First-principles data

| Formula | Space group | System | Method | Remark | Result |
|---|---|---|---|---|---|
| Ge5Si | C2/m | - | DFT-PBEsol | without LO-TO splitting | highest phonon wavenumber at q = 0 (without LO–TO splitting) 388 cm-1 |
| BaCaLa | P4/nmm | (100) surface, 7.8 Å film | DFT-r2SCAN | - | E_surf 0.5 J/m^2 |
| Hf2InC | R3m | (11-20) surface, 8.2 Å film | DFT-PBEsol | - | E_surf 2.4 J/m^2 |
| ordered Ga0.625Al0.375Se0.5S0.5 | P3m1 | Ga_S^0 (site 2 of 4), 48-atom cell | HLE16 | - | total spin magnetic moment of the cell 1.003 μ_B; highest spin moment of any atom 0.202 μ_B |
| B2IrNi3 | C2/m | - | DFT-r2SCAN | - | a-axis lattice constant 11.64 angstrom; lattice parameter b 3.512 angstrom; c lattice constant 6.042 angstrom; ρ 10.63 g/cc; ⟨d_NN⟩ 2.077 angstrom; conventional unit-cell parameter β 99.30 degrees |
| Ga2MgZn6 | Immm | V_Ga^0, 27-atom cell | DFT-HSE06 | - | density of states within about 0.4 eV of the Fermi energy 0.262 states/eV per atom |
| LaAuO3 | P21/m | neutral La-on-Au antisite, 30-atom cell | DFT-HSE06 | - | average displacement of first-nearest-neighbor atoms away from the defect site 0.214 angstrom; maximum host-atom displacement 0.261 angstrom |
| Eu5Pd2 | C2/c | - | DFT-r2SCAN | - | density of states within about 0.4 eV of the Fermi energy 2.817 states/eV per atom; near-E_F spin polarization 83.24 %; highest spin moment of any atom 6.617 μ_B |
| Nb3S4 | P63/m | P_S (6-fold site), 1 in 16 | DFT-r2SCAN | - | substitution energy 0.6 eV |
| PdBiTe | P213 | (001) surface, 13.3 Å film | DFT-PBEsol | - | density of states within about 0.2 eV of the Fermi energy 0.483 states/eV per atom |
| Mo3Se3Te5V | P3m1 | neutral vanadium-on-Se antisite (site 1 of 3), 36-atom cell, from the pure elements | SevenNet-0 (machine-learned potential) | doubtful: it includes the strain energy of another functional's geometry | E_form 3.2 eV |
| Ba2Ir3O9 | I23 | Sb_Ir, 1 in 6 | vdW-DF | doubtful: it includes the strain energy of another functional's geometry | substitution energy -0.9 eV |
| Al2SrZn2 | - | (100) thin film, about 8 Å thick (on the ordered crystal's own axes) | DFT-r2SCAN | - | calculated band-gap energy 0.0 eV |
| 5H-CaAlSi | P-6m2 | Cd substituting for Ca (site 3 of 3), 1 in 15 | DFT-r2SCAN | - | density of states within about 0.4 eV of the Fermi energy 0.311 states/eV per atom |
| ScInS2 | R-3m | (11-20) surface, 3.7 Å film | DFT-HSE06 | - | calculated band-gap energy 2.9 eV |
| CdPb3Se6Sn2 | P1 | Bi_Pb (site 1 of 3), 1 in 6 | rev-vdW-DF2 | doubtful: it includes the strain energy of another functional's geometry | substitution energy 0.9 eV |
| Cl6Cs2InK | Fm-3m | (110) face, 11.5 Å film | DFT-PBEsol | - | conduction band minimum below the vacuum level 3.2 eV |
| Ba2Sb2Sr | P-3m1 | (10-11) face, 12.3 Å film | SevenNet-0 (machine-learned potential) | - | E_surf 0.3 J/m^2 |
| S4SnTa | P21/m | - | r²SCAN+D3(BJ) | - | average spacing between neighboring layers 5.868 angstrom |
| ordered Hg0.25Zn0.75S | P3m1 | - | PET-OMAD-S (machine-learned potential) | - | heat of formation -0.6 eV/atom |
| ordered In0.2Ga0.8As0.4Sb0.6 | I-4m2 | (100) face, 8.5 Å film | DFT-HSE06 | - | ionisation energy 4.8 eV |
| ordered Mg0.5Hg0.5Se | P1 | Au_Hg (site 2 of 2), 25% Au | DFT-PBEsol | doubtful: the moment doesn't fit the electron count, so bands are partly filled on this k-mesh | total spin magnetic moment of the cell 0.580 μ_B; highest spin moment of any atom 0.124 μ_B |
| Hf3N4Sc | Pm-3m | - | DFT-HSE06 | - | density of states within about 0.4 eV of the Fermi energy 0.236 states/eV per atom |
| ordered Ga0.25Al0.75N | P21 | Si_Ga, 1 in 4 | PET-OMAD-S+D3(BJ) (machine-learned potential) | - | substitution energy -1.1 eV |
| cubic Hf3N4 | - | Ir_Hf, 1 in 12 | PBE0-1/3 | - | calculated E_LUMO − E_HOMO 2.040 eV; total spin magnetic moment of the cell 1 μ_B; highest spin moment of any atom 0.486 μ_B |
| HfSeTe | C2/m | - | r²SCAN+D3(BJ) | doubtful: the gap is so narrow that the bands may be crossed or inverted | calculated band-gap energy 0.1 eV |
| Hf2S4Se2Zr | - | Nb_Zr in a sheet, 1 in 4 | HISS | - | conduction band minimum below the vacuum level 5.1 eV |
| BiSbSrZn | I4/mmm | (100) face, 4.5 Å film | DFT-HSE06 | doubtful: it includes the strain energy of another functional's geometry | E_surf 0.4 J/m^2 |
| Rh2O3(II)-type Fe2O3 | - | (100) face, 10.3 Å film | DFT-HSE06 | - | highest spin moment of any atom 4.178 μ_B |
| BiFeMnO6Sc | R3 | - | DFT-r2SCAN | - | heat of formation -2.1 eV/atom |
| L10 FeNi | P4/mmm | (110) face, 8.7 Å film | DFT-PBEsol | - | net spin moment 1.7 μB/atom |
| TeS2 | C2 | - | PET-OMAD-S+D3(BJ) (machine-learned potential) | - | Hill-averaged Poisson ratio 0.275; longitudinal sound velocity v_l (polycrystalline) 3.674 km s⁻¹; transverse sound velocity v_t of the polycrystalline aggregate 2.048 km s⁻¹; elastic-constant Debye temperature T_D 241.4 K |